amorphous In-Ga-Zn-O (In:Ga:Zn = 2:3:1), O atom (bonded to 2 In and 1 Ga; 3.29 Å from the defect) at an O vacancy holding two H (charge +2; as one H on metal and a hydroxyl; the missing O was bonded to 2 In and 1 Ga; nearest metals Ga at 1.8 Å, In at 2.1 Å, In at 2.5 Å, Ga at 2.9 Å and Zn at 3.1 Å) | r²SCAN (remark: such values missed their lab check; a learned potential made the glass) | ¹⁷O quadrupole coupling constant (C_Q): 5.22 MHz | η (EFG): 0.31
InGaZnO4 (amorphous), Ga atom (with a share of the trapped electrons; neighbours O at 1.92, 1.93 and 1.97 Å; nearest metal Zn at 2.63 Å; 1.55 Å from the defect) at an O vacancy holding one H (charge -1; as H on metal; the missing O was bonded to 1 In, 2 Ga and 1 Zn; nearest metals Ga at 1.5 Å, Zn at 1.7 Å, In at 2.4 Å, Ga at 2.5 Å and Ga at 2.9 Å) | r²SCAN (remark: not checked against measurements; a learned potential made the glass; it may ionize in a larger cell; metals trap two of the electrons, and in HSE06 such forms are almost never as stable as charge +1; without the cell's charged background, about 0.2 eV higher per unit of positive charge; with the core hole its sign may differ) | initial-state chemical shift of the Ga 1s binding energy from its mean in the defect-free film: 0.13 eV | initial-state Ga 1s core-level shift (CLS) from the same atom's binding energy in the pristine structure: -0.05 eV